Calculated properties

Within r2SCAN, a dilute Rh impurity in C49-titanium disilicide is found to have a heat of solution of Rh of -0.75 eV, a heat of solution of Rh at saturation of 0.91 eV and a change of volume by one atom of Rh of 1.4 Å³. A dilute Rh impurity in ordered TiGe₀.₅Si₁.₅ (#20) was studied in r2SCAN, where its heat of solution of Rh equals -0.80 eV, its heat of solution of Rh at saturation equals 0.86 eV and its change of volume by one atom of Rh equals -3.7 Å³.